Calculated properties

| compound | space group | method | remark | result |
|---|---|---|---|---|
| CsNa5Bi2 | P3m1 | SevenNet-l3i5 (machine-learned potential) | doubtful: it relaxed to a cell whose proportions differ from the given one's by over 8% | second-order elastic constant C11 24.40 GPa; second-order elastic constant C12 9.83 GPa; second-order elastic constant C13 8.11 GPa; second-order elastic constant C33 34.16 GPa; second-order elastic constant C44 -0.12 GPa |
| trigonal Mg3Y2Au4 | P-3m1 | PET-OMAD-S (machine-learned potential) | - | second-order elastic constant C11 124.7 GPa; second-order elastic constant C12 62.43 GPa; second-order elastic constant C13 63.12 GPa; second-order elastic constant C33 84.61 GPa; second-order elastic constant C44 6.29 GPa |
| tetragonal Mn2Ni4Au2N | I4/mmm | SevenNet-l3i5 (machine-learned potential) | not the ground state | second-order elastic constant C11 170.1 GPa; second-order elastic constant C12 185.3 GPa; second-order elastic constant C13 153.4 GPa; second-order elastic constant C33 186.9 GPa; second-order elastic constant C44 48.73 GPa |
| tetragonal YNbSe4 | I41/a | DFT-r2SCAN | doubtful: the cell is unstable against strain in DFT | second-order elastic constant C11 96.21 GPa; second-order elastic constant C12 54.57 GPa; second-order elastic constant C13 41.98 GPa; second-order elastic constant C33 77.22 GPa; second-order elastic constant C44 7.65 GPa |
| cubic Cs2MnI6 | Fm-3m | DFT-r2SCAN | - | second-order elastic constant C11 12.57 GPa; second-order elastic constant C12 10.13 GPa; second-order elastic constant C44 7.35 GPa; largest atomic spin magnetic moment 3.714 μ_B |
| FeNi2 | P-62m | EAM (force field) | - | second-order elastic constant C11 351.2 GPa; second-order elastic constant C12 233.9 GPa; second-order elastic constant C13 87.07 GPa; second-order elastic constant C33 299.3 GPa; second-order elastic constant C44 -18.30 GPa |
| K2TlFeO4 | I-4 | DFT-PBEsol | not the ground state | second-order elastic constant C11 103.9 GPa; second-order elastic constant C12 38.39 GPa; second-order elastic constant C13 40.00 GPa; second-order elastic constant C33 36.23 GPa; second-order elastic constant C44 21.91 GPa; largest atomic spin magnetic moment 3.739 μ_B |
| trigonal Au2AgInSb | P3m1 | MACE-MPA-0 (machine-learned potential) | doubtful: it relaxed to a cell whose proportions differ from the given one's by over 8% | second-order elastic constant C11 69.14 GPa; second-order elastic constant C12 60.71 GPa; second-order elastic constant C13 59.78 GPa; second-order elastic constant C33 61.30 GPa; second-order elastic constant C44 12.27 GPa |
| orthorhombic LaPd2Hg2 | Fmmm | MACE-MPA-0 (machine-learned potential) | - | second-order elastic constant C11 72.86 GPa; second-order elastic constant C12 76.53 GPa; second-order elastic constant C13 55.70 GPa; second-order elastic constant C33 87.28 GPa; second-order elastic constant C44 7.04 GPa |
| rhombohedral ordered Ba2IrAl0.75Ga0.25 | R3m | PET-OMAD-S (machine-learned potential) | - | second-order elastic constant C11 52.41 GPa; second-order elastic constant C12 30.27 GPa; second-order elastic constant C13 -0.07 GPa; second-order elastic constant C33 -0.06 GPa; second-order elastic constant C44 -0.02 GPa; maximum zone-centre vibrational frequency of the computational cell 310.8 cm-1 |
| LaB8 | P6/mmm | MACE-MPA-0 (machine-learned potential) | doubtful: the cell is unstable against strain in DFT | second-order elastic constant C11 119.0 GPa; second-order elastic constant C12 136.4 GPa; second-order elastic constant C13 0.92 GPa; second-order elastic constant C33 51.95 GPa; second-order elastic constant C44 -28.56 GPa |
| Co4NiAl3 | R3m | EAM (force field) | - | second-order elastic constant C11 230.0 GPa; second-order elastic constant C12 130.3 GPa; second-order elastic constant C13 99.47 GPa; second-order elastic constant C33 288.1 GPa; second-order elastic constant C44 54.69 GPa |
| rhombohedral Sr3Nb2O8 | R-3m | SevenNet-0 (machine-learned potential) | - | second-order elastic constant C11 101.1 GPa; second-order elastic constant C12 46.85 GPa; second-order elastic constant C13 68.73 GPa; second-order elastic constant C33 190.9 GPa; second-order elastic constant C44 -9.73 GPa; maximum zone-centre vibrational frequency of the computational cell 850.1 cm-1 |
| Mo2Ru3Co2 | P3m1 | MACE-MPA-0 (machine-learned potential) | - | second-order elastic constant C11 397.1 GPa; second-order elastic constant C12 227.5 GPa; second-order elastic constant C13 164.0 GPa; second-order elastic constant C33 405.8 GPa; second-order elastic constant C44 -3.01 GPa |
| WCoNi2 | I4/mmm | EAM (force field) | - | second-order elastic constant C11 189.2 GPa; second-order elastic constant C12 290.6 GPa; second-order elastic constant C13 176.0 GPa; second-order elastic constant C33 222.0 GPa; second-order elastic constant C44 99.83 GPa |
| tetragonal CaZn2Sn2 | I4/mmm | PET-OMAD-S (machine-learned potential) | - | second-order elastic constant C11 62.24 GPa; second-order elastic constant C12 61.98 GPa; second-order elastic constant C13 37.66 GPa; second-order elastic constant C33 95.51 GPa; second-order elastic constant C44 17.41 GPa |